First-principles data

According to optB88-vdW//rev-vdW-DF2, an adlayer of atomic Cl on Si-terminated Mo3Si(110) (1.35 nm² cell) (remark: not checked against measurements; the surface itself rearranges; at best metastable in rev-vdW-DF2; may be far too high, as forms that rebuild the surface were set aside) has an average formation energy per adsorbate at a coverage of 13.3 nm⁻², relative to gas-phase Cl$_{2}$ of -1.39 eV.